Computed values

HSE06 on r2SCAN geometries predicts that an O atom (of a hydroxyl; neighbours Ga at 1.88 Å (which has 5 O), Ga at 1.92 Å (5 O); H at 1.012 Å; 1.01 Å from the defect) at interstitial H (charge -1; as a hydroxyl; nearest metals Ga at 2.0 Å, Ga at 2.5 Å, Ga at 2.5 Å, Ga at 3.1 Å and Ga at 3.7 Å) in amorphous Ga₂O₃ (remark: such values missed their lab check; a learned potential made the glass; metals trap two of the electrons, and in HSE06 such forms are almost never as stable as charge +1) has a quadrupole coupling C_Q of ¹⁷O of 5.94 MHz and a field-gradient asymmetry η of 0.72.
r²SCAN gives an O atom (bonded to 3 In and 1 Ga; 3.44 Å from the defect) at an O vacancy (charge 0; the missing O was bonded to 2 In and 2 Zn; nearest metals Zn at 1.6 Å, In at 1.9 Å, In at 2.2 Å, Zn at 2.4 Å and In at 3.5 Å) in non-crystalline In–Ga–Zn oxide with [In]:[Ga]:[Zn] = 2:1:1 (remark: such values missed their lab check; a learned potential made the glass) a quadrupole coupling C_Q of ¹⁷O of -3.53 MHz and a field-gradient asymmetry η of 0.21.
HSE06 on r2SCAN geometries predicts that an O atom (bonded to 4 Zn at 1.89 to 2.28 Å) in amorphous In-Zn mixed oxide with a molar In-to-Zn ratio of 1:5 (defect-free, melt-quenched sample 2) (remark: such values missed their lab check; a learned potential made the glass) has a quadrupole coupling C_Q of ¹⁷O of -2.77 MHz.
r²SCAN gives an O atom (bonded to 1 In, 1 Ga and 1 Zn at 1.80 to 2.12 Å) in amorphous In-Ga-Zn oxide (In:Ga:Zn = 1:4:1) (defect-free, quenched sample 1) (remark: such values missed their lab check; a learned potential made the glass) a quadrupole coupling C_Q of ¹⁷O of 4.00 MHz and a field-gradient asymmetry η of 0.58.